{"compound": "Hf3NbCN3", "space_group": "Pmmm, no. 47", "method": "HSE06", "B_0 [GPa]": 285}
{"compound": "CaSrSi", "space_group": "F-43m, no. 216", "method": "PBEsol", "B_0 [GPa]": 35}
{"compound": "TaMoRu4Pt2", "space_group": "I4/mmm, no. 139", "method": "SevenNet-l3i5 (machine-learned potential)", "B_0 [GPa]": 267}
{"compound": "Mg2PdAuAl", "space_group": "C2/c, no. 15", "method": "MACE-MPA-0 (machine-learned potential)", "B_0 [GPa]": 81}
{"compound": "CaCoCu2O4", "space_group": "P4/mmm, no. 123", "method": "PBEsol", "B_0 [GPa]": 102}
{"compound": "Cr4Zn", "space_group": "I4/m, no. 87", "method": "PBEsol", "B_0 [GPa]": 236}
{"compound": "HfRuTi2N2", "space_group": "Pm, no. 6", "method": "PBEsol", "B_0 [GPa]": 223}
{"compound": "Rb2TiBr4I2", "space_group": "C2/m", "method": "PET-OMat-S (machine-learned potential)", "B_0 [GPa]": 7}